Calculated properties

HSE06 hybrid DFT run on bixbyite Y2O3, O(i)–Al(Y) complex, charge +1, spin 1/2, on the Y site with 6 O at a mean 2.28 Å, about C1 symmetry, nucleus: O with 3 Y at 2.25 to 2.34 Å and 1 O at 2.52 Å, with the most spin (remark: this charge is never the stable one) finished: isotropic ¹⁷O hyperfine coupling a = -43.2 MHz, axial ¹⁷O hyperfine coupling b (A∥ = a + 2b) = -117 MHz, quadrupole coupling eQVzz/h of ¹⁷O = -13.8 MHz, field-gradient asymmetry η = 0.06, net spin on the atom (in its Voronoi cell) = 0.789 electrons, net s spin on the atom (in its PAW sphere) = 0.011 electrons
PBEsol on HSE06 geometries run on HfO2 [Pca21], W on Hf's site, charge -1, spin 3/2, about C1 symmetry, nucleus: O with 2 Hf at 2.09 to 2.11 Å and 1 W at 2.13 Å, 2.13 Å from the atom with the most spin (remark: the electron may be partly the host's own) finished: isotropic ¹⁷O hyperfine coupling a = 1.82 MHz, axial ¹⁷O hyperfine coupling b (A∥ = a + 2b) = 1.52 MHz, quadrupole coupling eQVzz/h of ¹⁷O = 1.97 MHz, net spin on the atom (in its Voronoi cell) = 0.098 electrons
DD-PBE0 on HSE06 geometries run on β-Ga2O3, Mg(Ga)–C(O) complex, charge 0, spin 1/2, on the O site with 3 Ga at a mean 1.91 Å and the Ga site with 6 O at a mean 2.00 Å, about C1 symmetry, nucleus: O with 3 Ga at 1.82 to 2.00 Å, 2.74 Å from the atom with the most spin finished: isotropic ¹⁷O hyperfine coupling a = -21.9 MHz, axial ¹⁷O hyperfine coupling b (A∥ = a + 2b) = -4.48 MHz, quadrupole coupling eQVzz/h of ¹⁷O = 4.66 MHz, net spin on the atom (in its Voronoi cell) = 0.028 electrons
DD-PBE0 on HSE06 geometries run on alpha-Al2O3, Ta(i) defect, charge +2, spin 1/2, about Ci symmetry, nucleus: O with 4 Al at 1.90 to 2.22 Å and 1 Ta at 2.08 Å, 2.08 Å from the atom with the most spin, mean of 2 alike (remark: this charge is never the stable one) finished: isotropic ¹⁷O hyperfine coupling a = -0.36 MHz, axial ¹⁷O hyperfine coupling b (A∥ = a + 2b) = -4.99 MHz, quadrupole coupling eQVzz/h of ¹⁷O = -1.71 MHz, net spin on the atom (in its Voronoi cell) = 0.038 electrons
r2SCAN on HSE06 geometries run on monoclinic ZrO2 [P2_1/c], Ga(Zr)–Al(Zr) complex, charge -1, spin 1/2, about C1 symmetry, nucleus: O with 1 Ga at 1.91 Å and 2 Zr at 2.13 to 2.19 Å, 2.56 Å from the atom with the most spin (remark: this charge is never the stable one; in a test radical the isotropic part was over 25% off the all-electron value) finished: isotropic ¹⁷O hyperfine coupling a = -21.1 MHz, axial ¹⁷O hyperfine coupling b (A∥ = a + 2b) = -16.1 MHz
PBEsol on HSE06 geometries run on zircon (ZrSiO4), V(O)–V(O) complex, charge +1, spin 1/2, about C2v symmetry, nucleus: O with 1 Si at 1.63 Å and 2 Zr at 2.05 to 2.29 Å, 5.52 Å from the atom with the most spin, mean of 2 alike finished: isotropic ¹⁷O hyperfine coupling a = -6.72 MHz, axial ¹⁷O hyperfine coupling b (A∥ = a + 2b) = -0.57 MHz, quadrupole coupling eQVzz/h of ¹⁷O = -2.75 MHz, net spin on the atom (in its Voronoi cell) = 0.004 electrons
PBEsol on HSE06 geometries run on hexagonal La2O3, Mn(La) defect, charge +1, spin 3/2, about Cs symmetry, nucleus: O with 1 Mn at 1.83 Å and 3 La at 2.54 to 2.61 Å, 1.83 Å from the atom with the most spin (remark: this charge is never the stable one) finished: isotropic ¹⁷O hyperfine coupling a = -8.58 MHz, axial ¹⁷O hyperfine coupling b (A∥ = a + 2b) = 3.69 MHz, quadrupole coupling eQVzz/h of ¹⁷O = 1.43 MHz, net spin on the atom (in its Voronoi cell) = 0.095 electrons
DD-PBE0 on HSE06 geometries run on bixbyite In2O3 [Ia-3], Ag on In's site, charge +1, spin 1/2, on the In site with 6 O at a mean 2.18 Å, about Ci symmetry, nucleus: O with 3 In at 2.14 to 2.20 Å and 1 Ag at 2.24 Å, 2.24 Å from the atom with the most spin, mean of 2 alike finished: isotropic ¹⁷O hyperfine coupling a = -55.3 MHz, axial ¹⁷O hyperfine coupling b (A∥ = a + 2b) = -41.4 MHz, quadrupole coupling eQVzz/h of ¹⁷O = -3.64 MHz, net spin on the atom (in its Voronoi cell) = 0.257 electrons
r2SCAN on HSE06 geometries run on HfZrO4 [Pc], Si(Hf)–Sc(Hf) complex, polar orthorhombic phase, Hf and Zr in alternate (001) planes, charge 0, spin 1/2, about C1 symmetry, nucleus: O with 1 Sc at 2.04 Å, 1 Zr at 2.10 Å and 1 Hf at 2.17 Å, 2.93 Å from the atom with the most spin (remark: a lower, rearranged state exists; in a test radical the isotropic part was over 25% off the all-electron value) finished: isotropic ¹⁷O hyperfine coupling a = -6.21 MHz, axial ¹⁷O hyperfine coupling b (A∥ = a + 2b) = -4.65 MHz
DD-PBE0 on HSE06 geometries run on B1 MgO, V(Mg)–Na(Mg) complex, charge 0, spin 3/2, about Cs symmetry, nucleus: O with 6 Mg at 2.07 to 2.14 Å, 5.83 Å from the atom with the most spin finished: isotropic ¹⁷O hyperfine coupling a = -0.96 MHz, axial ¹⁷O hyperfine coupling b (A∥ = a + 2b) = -1.64 MHz, quadrupole coupling eQVzz/h of ¹⁷O = -0.70 MHz, net spin on the atom (in its Voronoi cell) = 0.026 electrons
PBEsol on HSE06 geometries run on α-quartz SiO2 [P3_221], N(O)–Hf(Si) complex, charge +1, spin 1, about C1 symmetry, nucleus: O with 2 Si at 1.59 to 1.62 Å, 2.72 Å from the atom with the most spin finished: isotropic ¹⁷O hyperfine coupling a = 0.26 MHz, axial ¹⁷O hyperfine coupling b (A∥ = a + 2b) = -3.40 MHz, quadrupole coupling eQVzz/h of ¹⁷O = -4.86 MHz, net spin on the atom (in its Voronoi cell) = 0.047 electrons
HSE06 hybrid DFT run on zircon-type HfSiO4, Ni(Hf) defect, charge -1, spin 3/2, about Cs symmetry, nucleus: O with 1 Si at 1.62 Å, 1 Ni at 2.13 Å and 1 Hf at 2.21 Å, 2.13 Å from the atom with the most spin finished: isotropic ¹⁷O hyperfine coupling a = -18.1 MHz, axial ¹⁷O hyperfine coupling b (A∥ = a + 2b) = -3.66 MHz, quadrupole coupling eQVzz/h of ¹⁷O = 3.74 MHz, field-gradient asymmetry η = 0.80, net spin on the atom (in its Voronoi cell) = 0.053 electrons, net s spin on the atom (in its PAW sphere) = 0.007 electrons